RbK2NbO4 [I-42m, tetragonal] by SevenNet-l3i5 (machine-learned potential) → bulk modulus 33 GPa